Simulation summary

VTaO4 (I41md), start: HSE06
functional: DFT (HSE06)
HSE06 generalized Kohn–Sham gap underlying the G₀W₀ calculation: 2.76 eV

Co3O2F4 (P21/c), start: HSE06
functional: DFT (HSE06)
HSE06 generalized Kohn–Sham gap underlying the G₀W₀ calculation: 2.28 eV